First-principles data

Task: estimate the LDA result for orthorhombic RhSb in Pnma, No. 62.
Answer: density of states within about 0.2 eV of the Fermi level 0.434 states/eV per atom